First-principles data

- the gas-phase dissociation C2H5F → C2H5 + F, parent molecule: fluoroethane: B2GP-PLYP-D3(BJ)//ωB97X-D3(BJ) (remark: not checked against measurements) D_0 4.73 eV
- the gas-phase dissociation Co(OAc)2 → Co(OAc) + OAc: B2GP-PLYP-D3(BJ)//ωB97X-D3(BJ) (remark: not checked against measurements; spin-contaminated; an electronic state is unsure) D_0 5.18 eV
- gas-phase dissociation HfCl(OMe)3 → HfCl(OMe)2 + OCH3: B2GP-PLYP-D3(BJ)//ωB97X-D3(BJ) (remark: not checked against measurements) D_0 5.24 eV
- gas-phase dissociation SnMe3(SMe) → SnMe2(SMe) + CH3: B2GP-PLYP-D3(BJ)//ωB97X-D3(BJ) (remark: not checked against measurements) D_0 2.82 eV